Relaxed structures from a DFT study of Mn on Si's site at the perfect screw dislocation in Si (Fd-3m)

They can include metastable forms and reference structures, such as a clean host or a free molecule. Learned potentials proposed many of the starting structures, and made any amorphous part.

The defect in the dipole's cell (MnSi575, net moment 3 μB), relaxed in r2SCAN:
576
Lattice="20.3435 -18.8596 1.9249 19.8426 18.8596 -1.9245 0 0 15.3992" pbc="T T T"
Si 28.891 9.812 -0.953
Si 13.277 8.986 -0.713
Si 26.659 9.062 -0.736
Si 13.277 6.625 -0.639
Si 15.5 9.779 -0.56
Si 24.411 13.008 -0.573
Si 17.764 5.878 -0.463
Si 24.445 5.918 -0.53
Si 19.973 9.04 -0.494
Si 22.195 9.843 -0.534
Si 15.496 12.137 -0.53
Si 22.187 12.202 -0.483
Si 19.983 6.683 -0.45
Si 17.717 12.936 -0.448
Si 17.794 3.523 -0.321
Si 17.695 15.291 -0.317
Si 19.908 16.104 -0.291
Si 13.572 -0.452 0.047
Si 15.737 0.365 -0.031
Si 39.052 0.386 0.009
Si 19.843 18.456 -0.043
Si 5.593 0.44 0.082
Si 24.648 -3.507 0.394
Si 13.504 -2.812 0.359
Si 28.783 0.551 0.415
Si 5.485 2.785 0.358
Si 34.532 3.483 0.402
Si 26.868 -2.697 0.532
Si 32.317 2.671 0.541
Si 11.319 -3.702 0.644
Si 7.718 3.508 0.607
Si 11.306 -6.022 0.72
Si 7.71 5.882 0.7
Si 29.147 -6.668 0.83
Si 30.013 6.675 0.857
Si 30.021 9.032 0.927
Si 9.055 -6.688 1.045
Si 9.925 6.651 1.044
Si 9.926 9.015 0.962
Si 31.362 -5.893 1.166
Si 31.357 -3.523 1.246
Si 27.76 6.014 1.181
Si 12.161 9.76 1.179
Si 25.547 9.846 1.237
Si 12.206 2.679 1.347
Si 27.745 3.698 1.262
Si 14.409 5.851 1.335
Si 25.545 12.211 1.3
Si 6.761 -2.665 1.38
Si 16.633 6.648 1.436
Si 23.327 6.704 1.405
Si 16.623 9.005 1.384
Si 23.319 9.062 1.373
Si 18.846 9.807 1.43
Si 14.38 12.912 1.389
Si 4.542 -3.488 1.502
Si 33.586 -2.794 1.531
Si 25.567 2.794 1.541
Si 14.427 3.491 1.488
Si 21.106 5.902 1.482
Si 18.835 12.163 1.472
Si 21.054 12.967 1.465
Si 10.288 -0.549 1.605
Si 18.918 2.736 1.637
Si 21.13 3.546 1.615
Si 21.023 15.321 1.607
Si 33.523 -0.451 1.863
Si 23.336 -0.382 1.925
Si 2.192 0.414 1.908
Si 12.409 0.355 1.883
Si 18.992 0.385 1.901
Si 25.499 0.434 1.855
Si 35.731 0.363 1.934
Si 16.785 -0.43 1.952
Si 6.672 -0.34 2.03
Si 19.154 -16.122 2.183
Si 21.366 -15.307 2.203
Si 21.279 -3.54 2.207
Si 16.832 -2.783 2.184
Si 21.346 -12.952 2.333
Si 19.088 -6.7 2.337
Si 21.306 -5.894 2.346
Si 14.62 -3.588 2.289
Si 23.489 -2.725 2.251
Si 35.663 2.707 2.274
Si 4.359 3.572 2.284
Si 16.885 -12.216 2.377
Si 23.565 -12.15 2.406
Si 16.877 -9.859 2.425
Si 23.565 -9.792 2.438
Si 19.098 -9.056 2.381
Si 14.632 -5.943 2.42
Si 14.663 -13.018 2.471
Si 25.79 -6.629 2.508
Si 10.155 -2.773 2.512
Si 12.414 -9.09 2.626
Si 25.785 -8.985 2.573
Si 12.417 -6.741 2.631
Si 28.04 -3.493 2.57
Si 31.155 3.495 2.576
Si 28.026 -5.861 2.692
Si 8.813 2.866 2.654
Si 31.152 5.857 2.707
Si 8.709 0.56 2.931
Si 28.772 0.592 2.881
Si 28.893 9.832 2.905
Si 7.934 -5.868 3.037
Si 11.059 5.847 3.038
Si 32.511 -6.75 3.087
Si 28.903 2.897 3.108
Si 26.66 9.083 3.148
Si 7.946 -3.498 3.155
Si 30.252 -2.763 3.185
Si 11.062 3.481 3.18
Si 13.285 6.632 3.224
Si 26.655 6.731 3.161
Si 13.28 8.991 3.153
Si 24.438 5.934 3.332
Si 15.504 9.78 3.295
Si 22.193 9.835 3.314
Si 15.497 12.136 3.327
Si 24.409 12.995 3.266
Si 34.713 -3.593 3.444
Si 17.759 5.87 3.386
Si 19.98 6.675 3.398
Si 19.971 9.032 3.354
Si 22.186 12.193 3.364
Si 17.716 12.939 3.408
Si 3.391 -2.72 3.485
Si 15.567 2.703 3.473
Si 17.785 3.513 3.527
Si 24.451 3.579 3.459
Si 17.689 15.295 3.543
Si 36.925 -2.786 3.553
Si 22.243 2.768 3.565
Si 19.901 16.106 3.568
Si 26.749 -0.336 3.741
Si 3.233 -0.38 3.826
Si 36.89 -0.434 3.804
Si 15.616 0.36 3.831
Si 22.281 0.418 3.832
Si 39.09 0.383 3.848
Si 19.824 18.455 3.847
Si 13.388 -0.457 3.932
Si 20.097 -0.402 3.859
Si 5.401 0.434 3.902
Si 32.51 0.363 3.879
Si 22.492 -16.096 4.102
Si 18.035 -15.343 4.144
Si 17.95 -3.569 4.124
Si 20.16 -2.755 4.101
Si 30.391 -0.549 4.116
Si 24.633 -3.49 4.236
Si 13.493 -2.802 4.209
Si 5.47 2.792 4.21
Si 18.009 -12.987 4.28
Si 24.686 -12.934 4.334
Si 20.229 -12.18 4.268
Si 20.221 -9.823 4.308
Si 22.442 -9.019 4.348
Si 15.755 -6.725 4.333
Si 22.436 -6.661 4.295
Si 17.972 -5.924 4.256
Si 26.851 -2.669 4.348
Si 34.525 3.49 4.259
Si 13.541 -12.238 4.441
Si 15.758 -9.082 4.366
Si 24.658 -5.853 4.388
Si 32.304 2.687 4.401
Si 26.909 -12.153 4.503
Si 13.54 -9.885 4.505
Si 26.909 -9.799 4.513
Si 11.26 -3.524 4.459
Si 7.656 3.682 4.493
Si 11.267 -5.899 4.556
Si 7.668 6 4.566
Si 29.146 -6.69 4.677
Si 30.019 6.66 4.697
Si 29.139 -9.048 4.756
Si 9.928 9.02 4.811
Si 30.02 9.021 4.77
Si 9.051 -6.665 4.905
Si 9.921 6.663 4.889
Si 31.398 -6.025 4.992
Si 31.413 -3.705 5.044
Si 27.796 5.911 5.04
Si 27.798 3.547 5.129
Si 12.159 9.767 5.052
Si 25.532 9.872 5.096
Si 6.771 -2.698 5.2
Si 12.216 2.649 5.226
Si 14.409 5.836 5.192
Si 16.626 9 5.236
Si 23.313 9.065 5.228
Si 25.531 12.226 5.159
Si 14.378 12.913 5.247
Si 4.55 -3.506 5.339
Si 14.435 3.472 5.346
Si 21.1 5.906 5.336
Si 16.633 6.641 5.289
Si 23.318 6.708 5.264
Si 18.85 9.804 5.281
Si 18.842 12.162 5.321
Si 21.063 12.969 5.314
Si 33.594 -2.813 5.371
Si 25.576 2.791 5.385
Si 8.69 0.531 5.453
Si 18.913 2.737 5.488
Si 21.124 3.551 5.47
Si 21.038 15.326 5.453
Si 33.659 -0.457 5.715
Si 6.57 -0.373 5.734
Si 18.983 0.386 5.742
Si 25.653 0.443 5.665
Si 16.79 -0.431 5.764
Si 23.442 -0.374 5.763
Si 2.19 0.411 5.816
Si 35.824 0.358 5.781
Si 12.305 0.324 5.877
Si 19.166 -16.126 6.031
Si 16.829 -2.782 6.027
Si 21.377 -15.316 6.051
Si 14.618 -3.592 6.136
Si 21.283 -3.533 6.059
Si 23.495 -2.718 6.104
Si 35.675 2.699 6.114
Si 4.354 3.57 6.142
Si 21.353 -12.96 6.182
Si 16.884 -12.211 6.229
Si 19.099 -9.051 6.233
Si 19.091 -6.695 6.191
Si 21.309 -5.889 6.197
Si 14.663 -13.013 6.329
Si 23.571 -12.158 6.257
Si 16.878 -9.854 6.278
Si 23.563 -9.803 6.286
Si 25.781 -6.661 6.348
Si 14.633 -5.946 6.262
Si 12.409 -9.086 6.448
Si 25.789 -9.022 6.415
Si 12.41 -6.729 6.434
Si 27.999 -3.514 6.379
Si 8.822 2.754 6.361
Si 31.131 3.484 6.44
Si 28.005 -5.879 6.529
Si 10.165 -2.882 6.506
Si 30.372 -0.597 6.605
Si 31.138 5.853 6.56
Si 10.269 -0.577 6.781
Si 28.891 9.817 6.75
Si 7.918 -5.862 6.897
Si 30.249 -2.902 6.875
Si 11.042 5.847 6.882
Si 32.505 -6.742 6.974
Si 7.916 -3.496 7.035
Si 28.913 2.779 7.046
Si 11.03 3.479 7.003
Si 26.658 6.725 6.976
Si 13.28 8.976 7.006
Si 26.658 9.074 6.977
Si 13.278 6.618 7.072
Si 15.503 9.775 7.145
Si 24.412 13.008 7.13
Si 17.765 5.877 7.24
Si 24.443 5.925 7.178
Si 19.974 9.039 7.209
Si 22.196 9.843 7.169
Si 15.5 12.133 7.176
Si 22.188 12.202 7.219
Si 34.701 -3.592 7.3
Si 3.413 -2.723 7.327
Si 15.584 2.708 7.334
Si 24.462 3.569 7.312
Si 19.984 6.682 7.254
Si 17.72 12.934 7.255
Si 36.911 -2.785 7.414
Si 22.249 2.766 7.412
Si 17.795 3.523 7.383
Si 17.697 15.289 7.387
Si 19.909 16.104 7.411
Si 32.377 0.306 7.585
Si 3.37 -0.379 7.685
Si 20.104 -0.4 7.702
Si 26.648 -0.385 7.686
Si 36.839 -0.438 7.708
Si 15.739 0.366 7.675
Si 22.319 0.415 7.663
Si 39.038 0.38 7.725
Si 19.843 18.455 7.662
Si 13.574 -0.451 7.75
Si 5.595 0.44 7.783
Si 28.766 0.534 7.845
Si 22.485 -16.095 7.966
Si 18.04 -15.342 7.989
Si 17.947 -3.562 7.974
Si 20.161 -2.752 7.952
Si 18.012 -12.987 8.127
Si 20.23 -12.183 8.114
Si 22.431 -6.669 8.144
Si 17.968 -5.919 8.106
Si 24.627 -3.515 8.08
Si 13.506 -2.811 8.06
Si 5.486 2.785 8.059
Si 34.521 3.465 8.094
Si 24.686 -12.935 8.194
Si 20.22 -9.827 8.156
Si 15.753 -9.081 8.218
Si 22.441 -9.025 8.196
Si 15.748 -6.723 8.185
Si 24.652 -5.872 8.231
Si 26.843 -2.713 8.203
Si 32.304 2.638 8.217
Si 13.527 -12.229 8.292
Si 11.32 -3.701 8.345
Si 7.718 3.509 8.307
Si 26.902 -12.135 8.402
Si 13.525 -9.864 8.352
Si 26.904 -9.786 8.39
Si 11.307 -6.02 8.421
Si 7.71 5.884 8.401
Si 29.136 -6.686 8.519
Si 29.14 -9.046 8.606
Si 30.021 6.67 8.552
Si 30.023 9.029 8.626
Si 9.055 -6.684 8.747
Si 9.925 6.655 8.745
Si 9.924 9.019 8.663
Si 31.357 -5.936 8.847
Si 31.355 -3.574 8.89
Si 27.778 5.987 8.882
Si 12.154 9.777 8.887
Si 25.548 9.848 8.948
Si 12.206 2.68 9.049
Si 27.78 3.661 8.955
Si 14.409 5.849 9.043
Si 25.545 12.213 9.006
Si 6.763 -2.665 9.081
Si 16.632 6.648 9.139
Si 23.327 6.706 9.112
Si 16.625 9.004 9.087
Si 23.32 9.063 9.077
Si 18.846 9.807 9.132
Si 14.375 12.921 9.088
Si 4.544 -3.488 9.204
Si 33.566 -2.805 9.224
Si 25.593 2.79 9.241
Si 14.426 3.49 9.191
Si 21.108 5.902 9.186
Si 18.836 12.162 9.174
Si 21.055 12.967 9.166
Si 10.287 -0.548 9.304
Si 18.922 2.736 9.342
Si 21.134 3.546 9.322
Si 21.026 15.321 9.307
Si 33.383 -0.472 9.574
Si 23.404 -0.378 9.648
Si 35.637 0.341 9.641
Si 2.192 0.415 9.61
Si 12.407 0.355 9.583
Si 18.997 0.386 9.612
Si 25.595 0.434 9.579
Si 16.788 -0.43 9.658
Si 6.676 -0.34 9.729
Si 19.148 -16.127 9.889
Si 21.361 -15.312 9.906
Si 21.288 -3.537 9.909
Si 16.834 -2.784 9.887
Si 21.342 -12.957 10.035
Si 19.09 -6.7 10.038
Si 21.31 -5.893 10.047
Si 14.622 -3.589 9.991
Si 23.504 -2.726 9.957
Si 35.634 2.688 9.977
Si 4.36 3.575 9.985
Si 16.879 -12.223 10.076
Si 23.561 -12.155 10.108
Si 16.875 -9.864 10.125
Si 23.559 -9.798 10.138
Si 19.096 -9.058 10.081
Si 14.633 -5.944 10.121
Si 14.656 -13.03 10.167
Si 25.774 -6.643 10.203
Si 27.999 -3.531 10.227
Si 10.155 -2.773 10.213
Si 12.415 -9.091 10.326
Si 25.778 -8.995 10.271
Si 12.418 -6.742 10.332
Si 28.972 0.481 10.288
Si 31.166 3.479 10.262
Si 28.009 -5.889 10.38
Si 8.813 2.868 10.354
Si 31.156 5.845 10.402
Si 8.71 0.562 10.632
Si 28.895 9.826 10.605
Si 7.935 -5.867 10.739
Si 30.189 -2.72 10.705
Si 11.059 5.852 10.739
Si 32.498 -6.724 10.796
Si 28.949 2.786 10.776
Si 26.667 9.064 10.849
Si 7.947 -3.498 10.857
Si 11.062 3.485 10.88
Si 13.282 6.641 10.925
Si 26.672 6.703 10.863
Si 13.274 9.005 10.856
Si 24.446 5.925 11.032
Si 15.502 9.786 10.994
Si 22.193 9.837 11.015
Si 15.492 12.143 11.025
Si 24.408 12.998 10.968
Si 34.703 -3.583 11.143
Si 17.758 5.87 11.087
Si 19.979 6.677 11.098
Si 19.971 9.033 11.055
Si 22.186 12.194 11.065
Si 17.713 12.942 11.105
Si 3.393 -2.719 11.185
Si 15.567 2.7 11.173
Si 17.784 3.513 11.226
Si 24.47 3.57 11.161
Si 17.688 15.298 11.239
Si 36.918 -2.784 11.251
Si 22.257 2.764 11.267
Si 19.901 16.108 11.265
Si 3.239 -0.378 11.524
Si 26.921 -0.368 11.461
Si 36.857 -0.432 11.493
Si 15.61 0.357 11.53
Si 22.316 0.414 11.54
Si 39.068 0.383 11.54
Si 19.826 18.458 11.532
Si 13.384 -0.459 11.631
Si 20.119 -0.403 11.561
Si 32.294 0.306 11.626
Si 5.405 0.436 11.6
Si 22.493 -16.095 11.803
Si 18.014 -15.356 11.846
Si 17.955 -3.57 11.826
Si 20.168 -2.755 11.804
Si 24.647 -3.494 11.941
Si 13.491 -2.803 11.909
Si 5.473 2.795 11.91
Si 17.998 -12.997 11.981
Si 24.688 -12.931 12.034
Si 20.22 -12.186 11.969
Si 20.217 -9.828 12.008
Si 22.44 -9.022 12.049
Si 15.756 -6.728 12.033
Si 22.438 -6.662 11.997
Si 17.974 -5.925 11.956
Mn 30.089 -0.663 12.042
Si 34.489 3.459 11.962
Si 13.54 -12.246 12.139
Si 15.757 -9.085 12.066
Si 24.663 -5.857 12.091
Si 26.881 -2.698 12.052
Si 32.25 2.654 12.122
Si 26.912 -12.146 12.204
Si 13.54 -9.892 12.205
Si 26.912 -9.789 12.214
Si 11.259 -3.526 12.159
Si 7.658 3.687 12.193
Si 11.266 -5.902 12.257
Si 7.671 6.007 12.266
Si 29.141 -6.668 12.375
Si 30.023 6.643 12.396
Si 29.142 -9.031 12.456
Si 9.928 9.035 12.511
Si 30.02 9.009 12.469
Si 9.051 -6.669 12.605
Si 9.923 6.674 12.589
Si 31.369 -5.916 12.668
Si 31.368 -3.552 12.706
Si 27.817 5.848 12.73
Si 12.149 9.814 12.739
Si 27.839 3.459 12.83
Si 25.533 9.868 12.789
Si 6.771 -2.696 12.9
Si 12.215 2.65 12.925
Si 14.409 5.836 12.887
Si 16.625 9.003 12.933
Si 23.315 9.063 12.925
Si 25.531 12.223 12.856
Si 14.372 12.929 12.94
Si 4.55 -3.504 13.04
Si 14.434 3.472 13.043
Si 21.101 5.905 13.032
Si 16.631 6.643 12.987
Si 23.32 6.705 12.959
Si 18.848 9.806 12.979
Si 18.84 12.164 13.019
Si 21.061 12.971 13.013
Si 33.585 -2.778 13.065
Si 25.598 2.77 13.083
Si 8.69 0.533 13.153
Si 18.913 2.736 13.184
Si 21.125 3.55 13.164
Si 21.037 15.328 13.151
Si 6.571 -0.372 13.434
Si 33.61 -0.422 13.412
Si 18.978 0.384 13.43
Si 25.742 0.427 13.365
Si 16.786 -0.434 13.457
Si 23.499 -0.379 13.461
Si 2.191 0.414 13.507
Si 35.797 0.365 13.468
Si 12.302 0.324 13.576
Si 19.159 -16.127 13.729
Si 21.372 -15.316 13.749
Si 16.827 -2.785 13.725
Si 14.616 -3.595 13.834
Si 21.294 -3.533 13.761
Si 23.513 -2.721 13.811
Si 35.668 2.703 13.814
Si 4.356 3.573 13.84
Si 21.352 -12.96 13.881
Si 16.871 -12.225 13.93
Si 19.095 -9.057 13.934
Si 19.091 -6.698 13.891
Si 21.312 -5.89 13.899
Si 14.645 -13.034 14.031
Si 23.572 -12.155 13.956
Si 16.872 -9.864 13.978
Si 23.567 -9.798 13.987
Si 14.631 -5.95 13.961
Si 12.407 -9.093 14.148
Si 25.794 -9.013 14.117
Si 12.408 -6.735 14.133
Si 25.791 -6.65 14.055
Si 28.027 -3.493 14.103
Si 8.823 2.756 14.059
Si 28.017 -5.861 14.239
Si 10.163 -2.882 14.205
Si 31.111 3.478 14.165
Si 31.132 5.847 14.27
Si 10.268 -0.576 14.481
Si 30.403 -0.469 14.538
Si 7.917 -5.863 14.596
Si 30.26 -2.8 14.619
Si 11.043 5.85 14.578
Si 32.483 -6.677 14.658
Si 7.915 -3.497 14.734
Si 11.031 3.481 14.701
Si 26.661 6.71 14.653
Si 28.91 2.745 14.816
Si 34.695 -3.578 14.991
Si 3.412 -2.72 15.026
Si 15.583 2.707 15.03
Si 24.461 3.562 15
Si 36.91 -2.779 15.107
Si 22.247 2.763 15.103
Si 22.306 0.41 15.332
Si 3.368 -0.377 15.381
Si 20.094 -0.404 15.382
Si 26.686 -0.37 15.433
Si 36.859 -0.43 15.38
Si 32.442 0.345 15.359
Si 20.158 -2.754 15.647
Si 22.487 -16.092 15.662
Si 18.036 -15.34 15.687
Si 17.945 -3.565 15.671
Si 18.011 -12.986 15.826
Si 20.23 -12.181 15.813
Si 22.437 -6.665 15.846
Si 17.965 -5.922 15.805
Si 24.689 -12.931 15.893
Si 20.222 -9.826 15.855
Si 15.75 -9.084 15.917
Si 22.443 -9.021 15.896
Si 15.746 -6.726 15.883
Si 24.66 -5.864 15.937
Si 13.521 -12.234 15.996
Si 26.905 -12.129 16.101
Si 13.523 -9.868 16.052
Si 26.909 -9.778 16.092
Si 29.144 -9.032 16.31
